Computed values

TaPd2 (Immm, no. 71); PBEsol (remark: without LO-TO splitting); highest phonon wavenumber at q = 0 (without LO–TO splitting) 208 1/cm
AuCd-type MoIr; PBEsol (remark: without LO-TO splitting); highest phonon wavenumber at q = 0 (without LO–TO splitting) 227 1/cm
gamma-TiAl (P4/mmm, no. 123), +3% biaxial strain in (001), no Poisson relaxation; PBEsol (remark: without LO-TO splitting); highest phonon wavenumber at q = 0 (without LO–TO splitting) 283 1/cm
half-Heusler MgAgSb, at a pressure of 3 GPa; PBEsol (remark: without LO-TO splitting); highest phonon wavenumber at q = 0 (without LO–TO splitting) 198 1/cm
IrCuIn2 (P4/mmm); PET-OMAD-S (machine-learned potential) (remark: without LO-TO splitting); highest phonon wavenumber at q = 0 (without LO–TO splitting) 198 1/cm
hexagonal Na3P, +2% biaxial strain in (0001), no Poisson relaxation; PBEsol (remark: without LO-TO splitting); highest phonon wavenumber at q = 0 (without LO–TO splitting) 224 1/cm
ScCuS2 (P3m1, no. 156); PET-OMAD-S (machine-learned potential) (remark: without LO-TO splitting); highest phonon wavenumber at q = 0 (without LO–TO splitting) 373 1/cm
WGeTa (I4mm, no. 107); SevenNet-l3i5 (machine-learned potential) (remark: without LO-TO splitting); highest phonon wavenumber at q = 0 (without LO–TO splitting) 194 1/cm
ScSe (Fm-3m, no. 225), at the lattice parameters of LaSe; PET-OMat-S (machine-learned potential) (remark: without LO-TO splitting); highest phonon wavenumber at q = 0 (without LO–TO splitting) 66 1/cm
cubic SrF2 (Fm-3m, no. 225), at a pressure of 6 GPa; PBEsol (remark: without LO-TO splitting); highest phonon wavenumber at q = 0 (without LO–TO splitting) 317 1/cm; vs measured: SrF2 (fluorite, Fm-3m) at ambient pressure: highest zone-centre phonon = 383 cm⁻¹ (300 K)
WRuGe2 (Fm-3m, no. 225); PBE (remark: without LO-TO splitting); highest phonon wavenumber at q = 0 (without LO–TO splitting) 201 1/cm
GaAlN2 (P3m1), +3% biaxial strain in the (0001) plane; PBEsol (remark: without LO-TO splitting); highest phonon wavenumber at q = 0 (without LO–TO splitting) 677 1/cm